Calculations on [Cr(C3H4N2)(OH)(H2O)4]2+ in water (octahedral, quartet, ligand bound by 1 ring N, protonated at ring N; ligand, in any protonation state: imidazole) with ωB97M-V/SMD//B3LYP-D4 with no outer waters yield a Cr–ligand Wiberg bond order (ring N donor) of 0.43, a WBO(Cr–OH) of 0.69, a minimum Cr–water Wiberg bond order of 0.25 and a maximum chromium–water bond order (Wiberg) of 0.33.